| formula | system | method | remark | reaction energy (from the separated reactants to the separated products) [eV] |
|---|---|---|---|---|
| Si(110):H with one Si–H bond per top-layer atom | reaction Si-H* + HfCp(NMe2)3 → Si-Hf(C5H5)(NMe2)2* + HNMe2 (HfCp(NMe2)3 = (cyclopentadienyl)tris(dimethylamido)hafnium), lateral cell area: 1.25 nm² | r2SCAN+rVV10 | not checked against measurements | 0.19 |